Computed values

TiO2(101) (anatase, clean surface), surface Ti atom (bonded to 5 O, and to F of the adsorbate; 0.6 Å below the adsorbate-free surface's top heavy atom) beside reacted ClF3 (split into ClF2 (on O) and F (on Ti)), coverage 0.86 × 10¹⁴ cm⁻² by r2SCAN on r2SCAN+rVV10 geometries (remark: other products may be lower; less sure, as electrons probably drifted into a level that the hole pulls down) -> q_Bader(Ti) with the core hole (hole charge included) 2.15 e
clean TiN(100), surface Ti atom (bonded to 5 N, and to S of the adsorbate; 0.1 Å below the adsorbate-free surface's top heavy atom) beside intact adsorbed SO2, coverage 0.86 × 10¹⁴ cm⁻² by r2SCAN on r2SCAN+rVV10 geometries -> ground-state Bader charge of Ti 1.83 e, q_Bader(Ti) with the core hole (hole charge included) 1.45 e